Simulation summary

Sc<sub>2</sub>Ni<sub>2</sub>In in P4/mbm, #127, r2SCAN-relaxed structure by HSE06 + Boltzmann transport with a constant mean free path (remark: the same calculation in r2SCAN missed its lab check; so anisotropic that a polycrystal's value can lie far from the mean) -> ordinary Hall effect (OHE) coefficient in a weak a-axis magnetic field at 295 K (negative for electrons) -3.00 ×10⁻¹⁰ m³/C, ordinary Hall coefficient R<sub>0</sub> in the low-field limit (T = 295 K, H ∥ c, negative for electrons) -33.0 ×10⁻¹⁰ m³/C, ordinary Hall coefficient R<sub>0</sub> in the weak-field limit at 295 K, averaged over directions (negative for electron-like carriers) -13.0 ×10⁻¹⁰ m³/C
β-Si<sub>3</sub>N<sub>4</sub>(0001) surface with OH and NH densities of 6.0 and 6.0 nm⁻², respectively, reaction O-H* + HfI4 → O-HfI3* + HI, 1.50 nm² slab cell, gas phase at 10 Pa by transition-state theory on r²SCAN+rVV10 (remark: this method missed its lab check on sticking probabilities; a lower path may exist; includes a surface proton's move; the slab has a lower form) -> Arrhenius E<sub>a</sub> of the reaction from the adsorbed state at 250 °C 1.53 eV, log10(A / s⁻¹) for the reaction from the adsorbed state at 250 °C 13.4, log10 of the rate constant from the adsorbed state in s⁻¹ at 250 °C -1.4
hydroxylated monoclinic HfO<sub>2</sub>(-111) with terminal and bridging OH densities of 2.3 and 2.3 nm⁻² respectively, band of the bend of OH bonded to two Hf (the 2nd highest in wavenumber of 4 such; one mode per cell) at the reacting site after the step O-H* + SiMe3(NMe2) → O-SiMe3* + HNMe2, cell area 1.3 nm² by PBEsol (remark: such values missed their lab check in r2SCAN+rVV10; the product may have lower forms) -> harmonic frequency 947 cm⁻¹
CoSi<sub>2</sub> in Fm-3m, #225, Ag dopant on a Si site by PBEsol (remark: not checked against measurements) -> formation energy relative to the most stable Ag site in the extreme Co-rich limit, where a native defect has zero formation energy 0.36 eV, formation energy relative to the most stable Ag site in the extreme Si-rich limit, where a native defect has zero formation energy 1.64 eV, formation energy above that of the most favorable Ag site, for chemical potentials at the middle of their allowed range 1.00 eV
bare Ru(0001), tricarbonyl(1,3-cyclohexadiene)ruthenium adsorbed on a full inhibitor layer of bis(dimethylamino)dimethylsilane (bound by SiMe2(NMe2)2 → SiC6H17N2* + ½ H2; 1.9 per nm²), 1.57 nm² cell by r²SCAN+rVV10 (remark: it binds more strongly between the inhibitors) -> smallest adsorbate–inhibitor H–H separation 2.21 Å, z(Ru, precursor) − z(top heavy atom, undisturbed layer) 1.9 Å, net Bader charge on the adsorbed molecule -0.03 e
gaseous Se(NEtMe)(OH), name: (ethylmethylamido)(hydroxo)selenium by binary-encounter-Bethe (BEB) theory on Hartree-Fock orbitals with an ωB97M-V threshold (remark: not checked against measurements) -> ionization rate constant K<sub>iz</sub> for Maxwellian electrons at T<sub>e</sub> = 2 eV 5.1e-16 m³/s, ionization rate constant K<sub>iz</sub> for Maxwellian electrons at T<sub>e</sub> = 3 eV 3.5e-15 m³/s, ionization rate constant K<sub>iz</sub> for Maxwellian electrons at T<sub>e</sub> = 5 eV 2.1e-14 m³/s, ionization rate constant K<sub>iz</sub> for Maxwellian electrons at T<sub>e</sub> = 10 eV 1.1e-13 m³/s
amorphous SiO2 with 4.1 OH per nm², reaction O-[C3H9Si]* + AlCl3 → O-AlCl2* + [C3H9Si]Cl at a full inhibitor layer of (dimethylamino)trimethylsilane (bound by SiMe3(NMe2) + H* → SiC3H9* + C2H7N; 2.8 per nm²), less one molecule per cell,, 1.45 nm² cell, gas at 10 Pa by transition-state theory on r²SCAN+rVV10 (remark: not checked against measurements; one patch of a glass that a learned potential made; the slab has a lower form; with estimated vibrations) -> common logarithm of the net per-site reaction rate in s⁻¹ at 150 °C, competition from other reactions ignored -5.9, common logarithm of the net per-site reaction rate in s⁻¹ at 250 °C, competition from other reactions ignored -2.4, common logarithm of the net per-site reaction rate in s⁻¹ at 350 °C, competition from other reactions ignored -1.4
theta-Al<sub>2</sub>O<sub>3</sub>, vacancy on the Al sublattice, charge -1, spin 1, on the Al site with 4 O at a mean 1.77 Å, about C2h symmetry, nucleus: Al with 4 O at 1.75 to 1.80 Å, 3.12 Å from the atom with the most spin, mean of 4 alike by DD-PBE0 on HSE06 geometries (remark: the isotropic part lacks core polarization) -> ²⁷Al Fermi contact coupling A<sub>iso</sub> -0.53 MHz, axial hyperfine coupling constant b of ²⁷Al with A∥ = a + 2b 0.29 MHz
molybdenum cluster (n = 6) on a bare AlN(10-10) substrate, most stable configuration found, no reaction with the surface by r²SCAN+rVV10 (remark: this method missed its lab check; a larger cell may hold a lower, longer shape; the flat form isn't level) -> energy released per atom when isolated adatoms aggregate into the cluster (positive if exothermic) 1.87 eV, energy required to detach a single atom from the cluster onto the bare surface as an isolated adatom 2.58 eV, energy per metal atom referenced to the bulk phase of the metal 1.93 eV, per-atom atomisation energy of the adsorbed cluster into gas-phase atoms, leaving the clean slab 4.06 eV, E<sub>frag</sub> (4 + 2 atoms, fragments adsorbed) 2.77 eV, E<sub>frag</sub> (3 + 3 atoms, fragments adsorbed) 3.09 eV
zinc-blende GaAs in F-43m, Cu on Ga's site, charge -2, no free-carrier scattering, 1e20 defects/cm³ by r²SCAN + T-matrix and Boltzmann transport (remark: this method missed its lab check on dopants that give free carriers; the change in the bonds probably reaches beyond the atoms calculated) -> average phonon-defect relaxation rate 1/τ at 0.5 THz, mass mismatch only 8.7e-05 ns⁻¹, average phonon-defect relaxation rate 1/τ at 1 THz, mass mismatch only 0.0017 ns⁻¹, average phonon-defect relaxation rate 1/τ at 1.5 THz, mass mismatch only 0.013 ns⁻¹, average phonon-defect relaxation rate 1/τ at 2 THz, mass mismatch only 0.11 ns⁻¹, average phonon-defect relaxation rate 1/τ at 3 THz, mass mismatch only 0.37 ns⁻¹, average phonon-defect relaxation rate 1/τ at 4 THz, mass mismatch only 0.059 ns⁻¹
Si vacancy near the interface of SiO2 on Si(001) under 1.5% biaxial compression, site with 4 bonded Si neighbours, 2.1 Å into Si from interface 1 by HISS (remark: one site in one model; the same calculation in HSE06 missed its lab check) -> spacing of the (q/q−1) and (q+1/q) charge transition levels, U_eff = ε(q/q−1) − ε(q+1/q), at q = 0 0.25 eV, spacing of the (q/q−1) and (q+1/q) charge transition levels, U_eff = ε(q/q−1) − ε(q+1/q), at q = -1 0.41 eV
CH<sub>3</sub>NC(CH<sub>2</sub>)NCH<sub>3</sub>* → CH<sub>3</sub>NC(CH<sub>2</sub>)NCH<sub>2</sub>* + H* step on the Si-terminated RhSi(011) slab (MnP prototype, axes b < a < c) by RPBE//rev-vdW-DF2 -> E<sub>a</sub> from the adsorbed reactant 1.16 eV
an isolated pair of neutral Cl and Ti atoms, lowest electronic state found, relative to the separate atoms by scalar-relativistic LDA (remark: not checked against measurements) -> potential energy of interaction with the atoms 0.5 Å apart 813.8 eV, potential energy of interaction with the atoms 0.6 Å apart 486.4 eV, potential energy of interaction with the atoms 0.7 Å apart 305.4 eV, potential energy of interaction with the atoms 0.8 Å apart 186.6 eV, potential energy of interaction with the atoms 0.9 Å apart 112.4 eV, potential energy of interaction with the atoms 1 Å apart 69.71 eV
clean amorphous InGaZnO<sub>4</sub> surface, Cl atom (bonded to Cl, and to Zn of the surface) of intact adsorbed Cl2, surface coverage 0.86 nm⁻² by PBEsol ΔSCF on r²SCAN+rVV10 geometries (remark: not checked against measurements; one small patch, and a learned potential made the glass; partly dissociated, with a bond stretched by over 18%; at best metastable, as a reacted form is lower) -> ΔE<sub>B</sub>(Cl 2p3/2) relative to Cl-bound Cl in Cl<sub>2</sub> gas -3.29 eV
[TaOF<sub>3</sub>(OH)(H<sub>2</sub>O)]⁻ in aqueous solution, distorted octahedral singlet complex by B3LYP-D4/C-PCM with no outer waters -> shortest bond distance d(Ta–F) 1.967 Å, longest Ta–F bond length 1.983 Å, Ta–O(oxo) bond distance 1.771 Å, r(Ta-OH) 1.974 Å, Ta–OH₂ distance 2.440 Å
clean NiSi(010) (Pnma setting, b the shortest axis), Cl atom (in Cl2HSi; bonded to Si, and to Ni of the surface) of reacted SiHCl3 (split into Cl2HSi (on Ni and Si) and Cl (on Si)), surface coverage 0.89 nm⁻² by r²SCAN+rVV10 (remark: the thin slab distorts; the surface is metastable, as it has a lower form; other products may be lower) -> length of the Cl–Si bond 2.14 Å, bond length between adsorbate Cl and surface Ni 2.45 Å, vertical position with respect to the top non-H surface atom prior to adsorption 2.5 Å
gas-phase reaction ZrCl3(NHtBu) → ZrCl3 + NHtBu by PBE0-D3(BJ) (remark: not checked against measurements) -> bond dissociation energy at 298 K (as an enthalpy) 395.7 kJ mol⁻¹, reaction entropy at 298 K and 1 bar 186 J/(mol K)
electron-induced fragmentation of gas-phase AuCl into Cl⁺, a neutral gold atom and 2 outgoing electrons by B2GP-PLYP-D3(BJ)//ωB97X-D3(BJ) (remark: not checked against measurements) -> thermodynamic threshold energy at 0 K 15.72 eV
amorphous In-Ga-Zn oxide (In:Ga:Zn = 1:1:2), O atom (of a hydroxyl; neighbours Zn at 2.01 Å (which has 4 O), Zn at 2.08 Å (5 O), In at 2.36 Å (6 O); H at 0.970 Å; 0.97 Å from the defect) at interstitial H (charge +1; as a hydroxyl; nearest metals Zn at 2.4 Å, Zn at 2.6 Å, Zn at 2.9 Å, In at 2.9 Å and In at 3.4 Å) by r²SCAN with a full core hole (remark: such values missed their lab check; a learned potential made the glass) -> O K-edge absorption onset shift relative to the same atom without the defect 1.71 eV, centre-of-gravity shift of the O K-edge absorption spectrum with respect to the same atom in the defect-free cell 0.84 eV
(11-23)/(11-23) symmetric tilt interface with common [1-100] axis between two grains of hcp Ti by r2SCAN (remark: not checked against measurements; r2SCAN puts another bulk phase lower; may depend on the cell's size; the boundary is a wide layer) -> W<sub>sep</sub> (to plain, relaxed crystal faces) 3.61 J/m2
gaseous Ru(CO)3(PF3), name: tricarbonyl(trifluorophosphine)ruthenium by ωB97M-V//ωB97X-D3(BJ) -> ΔE<sub>relax</sub> (cation, neutral geometry → cation geometry) -1.05 eV, ΔE<sub>relax</sub> (anion, neutral geometry → anion geometry) -0.43 eV
H-terminated Ge(100)-(2×1) (one H per dimer atom), band of the antisymmetric deformation of CH3 bonded to N (mixed with the antisymmetric deformation of CH3 bonded to C; scissor of CH2 bonded to C and N; the higher in wavenumber of 2 such; 4 modes per cell) at the reacting site after the step Ge-H* + Hf(NEtMe)4 → Ge-Hf(NEtMe)3* + HNEtMe, cell area 1.3 nm² by PBEsol (remark: not checked against measurements; the product may have lower forms) -> infrared intensity I<sub>⊥</sub> (per cell, field perpendicular to the surface plane) 4.9 km/mol
dissociative electron attachment to gas-phase ClO<sub>2</sub> yielding O⁻ and ClO by B2GP-PLYP-D3(BJ)//ωB97X-D3(BJ) (remark: not checked against measurements) -> thermodynamic threshold energy at 0 K 1.11 eV
PF<sub>3</sub> adlayer on Si-terminated Mo<sub>5</sub>Si<sub>3</sub>(110), surface cell area 1.01 nm² by RPBE//rev-vdW-DF2 (remark: not checked against measurements; at best metastable in rev-vdW-DF2; a forced packing, past saturation) -> integral adsorption energy per adsorbate at 6.0 nm⁻² (negative if bound) 0.57 eV
gaseous InMe3(NMe3), name: trimethyl(trimethylamine)indium by binary-encounter-Bethe (BEB) theory on Hartree-Fock orbitals with an ωB97M-V threshold (remark: not checked against measurements) -> total ionization cross section at an incident electron energy of 10 eV 0.645 Å², total ionization cross section at an incident electron energy of 12 eV 1.54 Å², total ionization cross section at an incident electron energy of 15 eV 3.43 Å², total ionization cross section at an incident electron energy of 20 eV 8.50 Å², total ionization cross section at an incident electron energy of 30 eV 16.0 Å², total ionization cross section at an incident electron energy of 50 eV 22.4 Å²
solid Bi(Me)3, molecular solid, P-1, 2 f.u. per primitive cell by r²SCAN-D4//rev-vdW-DF2 (remark: the same calculation in rev-vdW-DF2 missed its lab check on differences between like compounds; melting and decomposition are ignored; this method overstates metal-organics' vapor pressures, on average over tenfold) -> log10 vapour pressure (Pa) at -125 °C -1.8, log10 vapour pressure (Pa) at -75 °C 2.2, log10 vapour pressure (Pa) at -25 °C 4.5, log10 vapour pressure (Pa) at 25 °C 6.0, subl. temp. (VP = 1 mmHg) 197 K
gaseous B(SiMe3)3 by PBE0-D3(BJ) -> coordination bond length B-Si, central atom to ligand 2.011 Å, q<sub>IAO</sub> of the central B -0.51 e, QTAIM charge on the central B -1.76 e
bond-breaking step that turns adsorbed CH<sub>3</sub>NH into adsorbed CH<sub>2</sub>NH plus hydrogen adatom on Hf/N-terminated HfN(100) by r²SCAN+rVV10//rev-vdW-DF2 (remark: not checked against measurements; the program warned about an electronic state) -> reaction energy with each species adsorbed separately -0.09 eV
Zn-Hf co-doped wurtzite AlN with 16.7% Zn and 16.7% Hf on the cation sites, (0001) film, in-plane biaxial strain -1%, a single quasi-random Al<sub>32</sub>Zn<sub>8</sub>Hf<sub>8</sub>N<sub>48</sub> configuration by r2SCAN (remark: not checked against measurements) -> static dielectric tensor component ε<sub>11</sub> = ε<sub>22</sub> at constant strain (3 ∥ c) 9.38, clamped static relative permittivity along the c axis 12.48
one Cs atom on a substrate-free 1H-TaS<sub>2</sub> single layer with an isolated S vacancy in the upper atomic plane of S by r²SCAN+rVV10 on rev-vdW-DF2 geometries (remark: this method missed its lab check; noisy, as this method makes the sheet falsely magnetic) -> E<sub>TS</sub> (through-sheet penetration, free atom = 0) 5.16 eV, saddle-point energy for permeation through the sheet, relative to an adatom on the pristine sheet 8.88 eV
gas-phase reaction WOBr4 → WOBr3 + Br by r²SCAN+rVV10//PBE0-D3(BJ) (remark: not checked against measurements) -> reaction enthalpy at 298 K 229.7 kJ mol⁻¹
Al in Fm-3m, #225, migration of a substitutional Si impurity atom into a neighboring V_Al, jump distance 2.83 Å, fractional displacement (0, 0.5, 0.5) by RPBE + a wind-force scattering model (remark: the same calculation in r2SCAN missed its lab check) -> electron-wind coefficient K = Z*<sub>wind</sub> ρ for current along the jump (negative for a push along the electron flow) -308 micro-ohm cm